Calculated properties

We ran HSE06 on r²SCAN geometries on an O atom (bonded to 1 In and 2 Ga at 1.83 to 2.13 Å) in In-Ga-O in the amorphous phase (In:Ga at. ratio 1:1) (defect-free, melt-quenched sample 6) (remark: such values missed their lab check; a learned potential made the glass) and found that its ¹⁷O quadrupole coupling C_Q (eQV_zz/h) is 4.33 MHz.